[r²SCAN + T-matrix and Boltzmann transport] diamond cubic Si, As on a lattice site (As_Si), charge state +1, free-carrier scattering neglected, defect concentration 1 × 10²⁰ cm⁻³ (remark: this method missed its lab check on dopants that give free carriers): κ_lat(200 K) = 154 W m-1 K-1, κ_lat(400 K) = 76.8 W m-1 K-1, κ_lat(600 K) = 51.9 W m-1 K-1
[HSE06 (partly with r²SCAN force constants) + T-matrix and Boltzmann transport] zinc blende GaAs (F-43m), P interstitial (P_i), charge state +1, free-carrier scattering neglected, defect concentration 1 × 10²⁰ cm⁻³ (remark: the same calculation in r2SCAN missed its lab check on dopants that give free carriers; the defect's scattering is probably a little low; from a small supercell, whose images affect the defect strongly): κ_lat(200 K) = 23.5 W m-1 K-1, κ_lat(400 K) = 14.9 W m-1 K-1, κ_lat(600 K) = 11.1 W m-1 K-1
[r²SCAN + T-matrix and Boltzmann transport] hexagonal GaN, substitutional F impurity at the N site (F_N), charge state +2, free-carrier scattering neglected, defect concentration 1 × 10²⁰ cm⁻³, directionally averaged (remark: this method missed its lab check on dopants that give free carriers; the defect's scattering is probably a little low): κ_lat(200 K) = 180 W m-1 K-1, κ_lat(400 K) = 89.8 W m-1 K-1, κ_lat(600 K) = 63.2 W m-1 K-1
[r²SCAN + T-matrix and Boltzmann transport] periclase (MgO), substitutional Ag impurity at the Mg site (Ag_Mg), charge state -1, free-carrier scattering neglected, defect concentration 1 × 10²⁰ cm⁻³ (remark: this method missed its lab check on dopants that give free carriers; the defect's scattering is probably a little low): κ_lat(200 K) = 55.8 W m-1 K-1, κ_lat(400 K) = 30.5 W m-1 K-1, κ_lat(600 K) = 20.4 W m-1 K-1
[PBEsol (partly with r²SCAN force constants) + T-matrix and Boltzmann transport] wurtzite InN (P6_3mc), substitutional F impurity at the N site (F_N), charge state +2, free-carrier scattering neglected, defect concentration 1 × 10²⁰ cm⁻³, directionally averaged (remark: the same calculation in r2SCAN missed its lab check on dopants that give free carriers; the defect's scattering is probably a little low; the host's gap nearly or wholly closes in this functional): κ_lat(200 K) = 75.1 W m-1 K-1, κ_lat(400 K) = 40.9 W m-1 K-1, κ_lat(600 K) = 28.8 W m-1 K-1
[PBEsol (partly with r²SCAN force constants) + T-matrix and Boltzmann transport] 4H-SiC (P63mc), V on Si's site, 4H polytype, quasi-cubic (k) Si site, charge +1, no free-carrier scattering, 1e20 defects/cm³, averaged over directions (remark: the same calculation in r2SCAN missed its lab check on dopants that give free carriers; the defect's scattering is probably a little low; from a small supercell, whose images affect the defect strongly): κ_lat(200 K) = 409 W m-1 K-1, κ_lat(400 K) = 167 W m-1 K-1, κ_lat(600 K) = 110 W m-1 K-1
[PBEsol (partly with r²SCAN force constants) + T-matrix and Boltzmann transport] zinc blende GeSi, substitutional Nb impurity at the Si site (Nb_Si), ordered approximant, q = -1 defect with 2 unpaired e⁻, 1E20 defects/cc, free-carrier scattering not included (remark: the same calculation in r2SCAN missed its lab check on dopants that give free carriers; leaves out scattering by the defect's spin or reorientation; from a small supercell, whose images affect the defect strongly; the real, disordered material conducts heat much less well): κ_lat(200 K) = 51.2 W m-1 K-1, κ_lat(400 K) = 29.6 W m-1 K-1, κ_lat(600 K) = 21.8 W m-1 K-1
[r²SCAN + T-matrix and Boltzmann transport] BN (F-43m), P on B's site, charge +1, 1 unpaired electron, no free-carrier scattering, 1e20 defects/cm³ (remark: this method missed its lab check on dopants that give free carriers; the defect's scattering is probably a little low; leaves out scattering by the defect's spin or reorientation): κ_lat(200 K) = 903 W m-1 K-1, κ_lat(400 K) = 350 W m-1 K-1, κ_lat(600 K) = 272 W m-1 K-1